First-principles data

Formula	Symmetry	Functional	Formation energy per atom [eV/atom]
chalcopyrite AgAlS2	I-42d	PET-OMat-S (machine-learned potential)	-0.77